α-alumina, C replacing O (CO), charge -1, spin 1/2, about C2 symmetry, nucleus: O with 4 Al at 1.85 to 1.96 Å, 2.73 Å from the atom with the most spin, mean of 2 alike by r2SCAN on HSE06 geometries (remark: in a test radical the isotropic part was over 25% off the all-electron value) => ¹⁷O A_iso -33.0 MHz, anisotropic part b of the ¹⁷O hyperfine interaction (A∥ = a_iso + 2b) -5.97 MHz
monoclinic HfO2 (space group P21/c), N on O's site next to Si on Hf's site, charge 0, spin 1/2, on the O site with 4 Hf at a mean 2.20 Å, about C1 symmetry, nucleus: O with 3 Hf at 2.04 to 2.12 Å, 3.16 Å from the atom with the most spin by DD-PBE0 on HSE06 geometries (remark: this charge is never the stable one) => ¹⁷O A_iso -2.76 MHz, anisotropic part b of the ¹⁷O hyperfine interaction (A∥ = a_iso + 2b) -2.34 MHz, ¹⁷O quadrupole coupling constant -0.68 MHz, Voronoi atomic spin population ρ 0.015 electrons
monoclinic ZrO2 (space group P21/c), interstitial F next to interstitial H, charge -1, spin 1/2, about C1 symmetry, nucleus: O with 4 Zr at 2.15 to 2.28 Å, 2.17 Å from the atom with the most spin by HSE (remark: this charge is never the stable one) => ¹⁷O A_iso 0.83 MHz, anisotropic part b of the ¹⁷O hyperfine interaction (A∥ = a_iso + 2b) -6.19 MHz, ¹⁷O quadrupole coupling constant 0.33 MHz, EFG asymmetry (V_xx − V_yy)/V_zz 0.52, Voronoi atomic spin population ρ 0.069 electrons, p-orbital spin population in the atom's PAW sphere 0.015 electrons
α-quartz SiO2 (space group P3221), Sn on Si's site, charge -1, spin 1/2, about C1 symmetry, nucleus: O with 2 Si at 1.61 to 1.62 Å, 3.33 Å from the atom with the most spin by HSE (remark: a lower, rearranged state exists) => ¹⁷O A_iso -20.1 MHz, anisotropic part b of the ¹⁷O hyperfine interaction (A∥ = a_iso + 2b) -1.84 MHz, ¹⁷O quadrupole coupling constant -5.51 MHz, EFG asymmetry (V_xx − V_yy)/V_zz 0.21, Voronoi atomic spin population ρ 0.037 electrons, net s-electron spin within the atom's projector augmented-wave sphere 0.002 electrons
IGZO (InGaZnO4) (space group No. 10), defect pair of Al replacing Ga and a F interstitial defect (Al_{Ga}–F_{i}), Ga and Zn ordered in rows, charge 0, spin 1/2, about C1 symmetry, nucleus: O with 1 Ga at 1.87 Å and 2 Zn at 1.99 to 2.01 Å, 2.34 Å from the atom with the most spin by PBEsol on HSE06 geometries => ¹⁷O A_iso -35.1 MHz, anisotropic part b of the ¹⁷O hyperfine interaction (A∥ = a_iso + 2b) -38.4 MHz, ¹⁷O quadrupole coupling constant 3.71 MHz, Voronoi atomic spin population ρ 0.240 electrons